First-principles data

Task: estimate the PBE0-D3(BJ)//ωB97X-D3(BJ) result for the gas-phase ion-pair formation e⁻ + MoSF → MoF⁺ + S⁻ + e⁻ (remark: not checked against measurements).
Answer: thermochemical threshold at 0 K 10.46 eV

Task: estimate the r²SCAN-D4//ωB97X-D3(BJ) result for the gas-phase ion-pair formation e⁻ + Al(acac)3 → Al(acac)2⁺ + acac⁻ + e⁻ (acac: acetylacetonato) (remark: not checked against measurements).
Answer: thermochemical threshold at 0 K 6.34 eV

Q: What does ωB97M-V//ωB97X-D3(BJ) give for the gas-phase dissociative ionization e⁻ + GaCl3(NMe3) → GaCl2(NMe3)⁺ + Cl + 2 e⁻ (remark: not checked against measurements)?
A: The thermochemical threshold at 0 K is 10.87 eV.

Task: estimate the PBE0-D3(BJ)//ωB97X-D3(BJ) result for the CF3⁺ + SbCl2 + 2e⁻ fragmentation channel of gas-phase Sb(CF3)Cl2 under electron impact (remark: not checked against measurements).
Answer: thermochemical threshold at 0 K 11.22 eV

Task: estimate the ωB97M-V//ωB97X-D3(BJ) result for the gas-phase EI fragmentation OsF2 + e⁻ → [OsF]⁺ + F + 2e⁻ (remark: not checked against measurements).
Answer: thermochemical threshold at 0 K 14.08 eV

Task: estimate the CCSD(T)//ωB97X-D3(BJ) result for the gas-phase dissociative ionization e⁻ + InH2(SMe) → InH2⁺ + SMe + 2 e⁻ (remark: not checked against measurements).
Answer: thermochemical threshold at 0 K 9.81 eV

Q: What does r²SCAN-D4//ωB97X-D3(BJ) give for the gas-phase dissociative ionization e⁻ + AlMe(NiPr2) → Al(NiPr2) + CH3⁺ + 2 e⁻ (remark: not checked against measurements)?
A: The thermochemical threshold at 0 K is 11.89 eV.

Task: estimate the r²SCAN-D4//ωB97X-D3(BJ) result for the reaction MoClI(g) + e⁻ → MoCl⁻(g) + I(g) (remark: not checked against measurements; a ground state's spin is unsure).
Answer: thermochemical threshold at 0 K 1.50 eV

Q: What does ωB97M-V//ωB97X-D3(BJ) give for the gas-phase dissociative electron attachment e⁻ + C5F12 → CF3CF2CF2CF2CF2 + F⁻ (parent molecule: perfluoropentane) (remark: not checked against measurements)?
A: The thermochemical threshold at 0 K is 1.98 eV.

Q: What does B2GP-PLYP-D3(BJ)//ωB97X-D3(BJ) give for the gas-phase dissociative ionization e⁻ + TiH2F2 → TiHF2⁺ + H + 2 e⁻ (remark: not checked against measurements)?
A: The thermochemical threshold at 0 K is 11.31 eV.

Task: estimate the CCSD(T)//ωB97X-D3(BJ) result for the reaction BHCl2(g) + e⁻ → BCl2⁻(g) + H(g) (remark: not checked against measurements).
Answer: thermochemical threshold at 0 K 3.02 eV

Task: estimate the ωB97M-V//ωB97X-D3(BJ) result for the reaction GeF2(OH)2(g) + e⁻ → GeF(OH)2⁻(g) + F(g) (remark: not checked against measurements).
Answer: thermochemical threshold at 0 K 2.42 eV

Q: What does r²SCAN-D4//ωB97X-D3(BJ) give for the gas-phase dissociative electron attachment e⁻ + WOBr3 → WOBr2⁻ + Br (remark: not checked against measurements)?
A: The thermochemical threshold at 0 K is 1.50 eV.

Task: estimate the ωB97M-V//ωB97X-D3(BJ) result for the gas-phase dissociative ionization e⁻ + PMe2(iPr) → PMe2⁺ + iPr + 2 e⁻ (remark: not checked against measurements).
Answer: thermochemical threshold at 0 K 10.69 eV

Q: What does PBE0-D3(BJ)//ωB97X-D3(BJ) give for the gas-phase ion-pair formation e⁻ + GeCl2(SMe2) → GeCl2⁻ + Me2S⁺ + e⁻ (remark: not checked against measurements)?
A: The thermochemical threshold at 0 K is 7.85 eV.

Q: What does PBE0-D3(BJ)//ωB97X-D3(BJ) give for the gas-phase dissociative electron attachment e⁻ + Ge(dmamp) → Ge⁻ + dmamp (dmamp: 1-dimethylamino-2-methyl-2-propoxo) (remark: not checked against measurements)?
A: The thermochemical threshold at 0 K is 2.83 eV.

Q: What does B2GP-PLYP-D3(BJ)//ωB97X-D3(BJ) give for the gas-phase dissociative ionization e⁻ + Ru(dmbd) → Ru + dmbd⁺ + 2 e⁻ (dmbd: 2,3-dimethylbutadiene) (remark: not checked against measurements; an atom's spin-orbit lowering may be too small)?
A: The thermochemical threshold at 0 K is 11.13 eV.

Q: What does r²SCAN-D4//ωB97X-D3(BJ) give for the gas-phase ion-pair formation e⁻ + CH2FI → CH2I⁺ + F⁻ + e⁻ (remark: not checked against measurements)?
A: The thermochemical threshold at 0 K is 9.71 eV.

Q: What does ωB97M-V//ωB97X-D3(BJ) give for the gas-phase dissociative electron attachment e⁻ + TiCpH → TiCp⁻ + H (remark: not checked against measurements; a ground state's spin is unsure)?
A: The thermochemical threshold at 0 K is 2.72 eV.

Task: estimate the ωB97M-V//ωB97X-D3(BJ) result for the gas-phase ion-pair formation e⁻ + BMe(OH) → B(OH)⁺ + CH3⁻ + e⁻ (remark: not checked against measurements).
Answer: thermochemical threshold at 0 K 11.95 eV

Task: estimate the PBE0-D3(BJ)//ωB97X-D3(BJ) result for the gas-phase ion-pair formation e⁻ + Ru(allyl)Br(CO) → Ru(allyl)(CO)⁺ + Br⁻ + e⁻ (remark: not checked against measurements).
Answer: thermochemical threshold at 0 K 7.23 eV

Q: What does CCSD(T)//ωB97X-D3(BJ) give for the gas-phase dissociative electron attachment e⁻ + Nb(NtBu)H3 → NbH3 + NtBu⁻ (remark: not checked against measurements; some of this molecule's thresholds have a large triples correction; a structure keeps a stray imaginary mode)?
A: The thermochemical threshold at 0 K is 6.01 eV.

Task: estimate the ωB97M-V//ωB97X-D3(BJ) result for the gas-phase dissociative electron attachment e⁻ + SiH2(NEt2) → SiH(NEt2) + H⁻ (remark: not checked against measurements).
Answer: thermochemical threshold at 0 K 1.27 eV

Task: estimate the CCSD(T)//ωB97X-D3(BJ) result for the gas-phase dissociative electron attachment e⁻ + SeH(tBu) → SeH + tBu⁻ (remark: not checked against measurements).
Answer: thermochemical threshold at 0 K 2.59 eV